BaAg6In6 (C2/m), neutral Ba antisite on the In site (BaIn) (site 1 of 3), 26-atom simulation cell, with respect to the elemental phases
functional: SOGGA
remark: doubtful: it includes the strain energy of another functional's geometry
formation enthalpy: 0.3 eV

Ca2PtAu(010) surface (Amm2), thickness t = 7.8 Å
functional: HSE06
work function Φ: 3.0 eV

Zr3SnTe8 (P6_3mc), neutral Te vacancy defect (VTe) (site 4 of 4), 24-atom simulation cell
functional: HSEsol
DOS within ~0.4 eV of EF: 0.233 states/eV per atom

BaSr2CaTe4 (P2/m), Cl at the Te position (ClTe) (next to 2 Ba, 1 Ca and 3 Sr), substitution level 1/16
functional: r2SCAN
substitution energy: -0.1 eV